Simulation summary

Crystal	Symmetry	System	Functional	Remark	Result
AlCdAsSe	R3m	V_Al	r2SCAN+rVV10 with HSE06 band edges	further charges may be stable	ε(+/0) − Ev 0.89 eV; donor ionization energy (+/0) 1.12 eV; ε(2−/3−) − Ev 1.66 eV; Ec − ε(2−/3−) 0.35 eV
YB3O6 (yttrium metaborate)	Ibam	Be_B, 4b lattice site, (x, y, z) = (0.5, 0, 0.25), growth limit where this defect forms most easily	r2SCAN with HSE06 band edges	further charges may be stable	defect formation energy of the 0 charge state for EF at the valence band edge 1.73 eV; defect formation energy of the -1 charge state for EF at the valence band edge 3.20 eV